Simulation summary

1. LiMgInBr6 (space group No. 163): r2SCAN+rVV10 electrons per atom (filled shells, In 5s) 0.9, band centre from the valence band top (filled shells, In 5s) -5.79 eV, electrons per atom (filled shells, In 5p) 1.5, electrons per atom (filled shells, Br 4p) 5.5, band centre from the valence band top (filled shells, Br 4p) -1.55 eV
2. CsK3Cu2As2 (space group No. 6): r2SCAN+rVV10 electrons per atom (filled shells, Cs 5p) 5.9, band centre from the valence band top (filled shells, Cs 5p) -9.58 eV, electrons per atom (filled shells, K 3p) 6.0, band centre from the valence band top (filled shells, K 3p) -14.97 eV, electrons per atom (filled shells, Cu 3d) 9.8, band centre from the valence band top (filled shells, Cu 3d) -2.00 eV
3. Co2MnSi (space group No. 123): DFT-r2SCAN electrons per atom (filled shells, Co 3d) 7.9, band centre from the Fermi level (filled shells, Co 3d) -2.27 eV, electrons per atom (filled shells, Mn 3d) 5.8, band centre from the Fermi level (filled shells, Mn 3d) -2.54 eV, electrons per atom (filled shells, Si 3p) 3.0, band centre from the Fermi level (filled shells, Si 3p) -4.94 eV
4. I2Cl (space group No. 5): r2SCAN+rVV10 electrons per atom (filled shells, I 5p) 4.8, band centre from the valence band top (filled shells, I 5p) -1.79 eV, electrons per atom (filled shells, Cl 3p) 5.3, band centre from the valence band top (filled shells, Cl 3p) -2.87 eV
5. Rh2HfGa (space group No. 123): DFT-r2SCAN electrons per atom (filled shells, Ga 4p) 2.3, band centre from the Fermi level (filled shells, Ga 4p) -4.18 eV
6. C14H14N2O6Sn (space group No. 15): r2SCAN+rVV10 electrons per atom (filled shells, Sn 5p) 1.4, band centre from the valence band top (filled shells, Sn 5p) -4.18 eV, electrons per atom (filled shells, C 2p) 2.7, band centre from the valence band top (filled shells, C 2p) -4.73 eV, electrons per atom (filled shells, O 2p) 4.7, band centre from the valence band top (filled shells, O 2p) -3.68 eV
7. LaPt3P (space group No. 99): DFT-r2SCAN electrons per atom (filled shells, P 3p) 3.5, band centre from the Fermi level (filled shells, P 3p) -5.59 eV
8. BaTh(PO4)2 (space group No. 5): DFT-r2SCAN electrons per atom (filled shells, Ba 5p) 6.0, band centre from the valence band top (filled shells, Ba 5p) -9.86 eV, electrons per atom (filled shells, Th 6d) 1.3, band centre from the valence band top (filled shells, Th 6d) -3.64 eV, electrons per atom (filled shells, Th 5f) 0.6, band centre from the valence band top (filled shells, Th 5f) -2.22 eV
9. Ag2HgGeTeSe3 (space group No. 8): r2SCAN+rVV10 electrons per atom (filled shells, Ge 4p) 2.3, electrons per atom (filled shells, Te 5s) 1.8, band centre from the Fermi level (filled shells, Te 5s) -11.46 eV, electrons per atom (filled shells, Te 5p) 4.5, band centre from the Fermi level (filled shells, Te 5p) -2.78 eV, electrons per atom (filled shells, Se 4p) 4.7
10. IrZnGa2 (space group No. 63): DFT-r2SCAN electrons per atom (filled shells, Ga 4p) 2.4, band centre from the Fermi level (filled shells, Ga 4p) -4.23 eV
11. C36H26N8 (space group No. 2): r2SCAN+rVV10 electrons per atom (filled shells, C 2p) 2.7, band centre from the valence band top (filled shells, C 2p) -4.89 eV, electrons per atom (filled shells, H 1s) 0.7, band centre from the valence band top (filled shells, H 1s) -5.63 eV, electrons per atom (filled shells, N 2p) 3.5, band centre from the valence band top (filled shells, N 2p) -4.33 eV
12. LaSiP (space group Cmcm): DFT-r2SCAN electrons per atom (filled shells, La 5d) 2.0, electrons per atom (filled shells, La 4f) 0.2, band centre from the Fermi level (filled shells, La 4f) -1.90 eV, electrons per atom (filled shells, Si 3p) 2.7, electrons per atom (filled shells, P 3p) 3.7, band centre from the Fermi level (filled shells, P 3p) -3.08 eV